DFT results

Task: estimate the DFT-r2SCAN result for Bi diffusion along the Σ11 (113)[1-10] symmetric tilt grain boundary in fcc Rh (remark: this method missed its lab check).
Answer: activation energy for migration of the Bi–vacancy pair on Rh sites along [1-10] 1.72 eV and activation energy for migration of the Bi–vacancy pair on Rh sites along [33-2] 2.41 eV